Calculated properties

When F on O's site next to Ti on Zr's site in monoclinic ZrO2 [P21/c] (charge -1, spin 1, on the O site with 3 Zr at a mean 2.09 Å, about C1 symmetry, nucleus: O with 3 Zr at 2.12 to 2.20 Å and 1 Ti at 2.24 Å, 2.24 Å from the atom with the most spin) is calculated with HSE06, the ¹⁷O isotropic hyperfine coupling constant is 2.24 MHz, the anisotropic ¹⁷O hyperfine coupling constant b (A∥ = a + 2b) is -0.77 MHz, the ¹⁷O nuclear quadrupole coupling e²Qq/h is -0.75 MHz, the η is 0.47, the net spin within the atom's Voronoi cell is 0.034 electrons and the Ns↑ − Ns↓ in the atom's PAW sphere is -0.001 electrons.
We ran HSE06 on F on N's site in Si2ON2 [Cmc21] and found that its off-center distance of the F dopant, charge state 0 is 1.26 Å.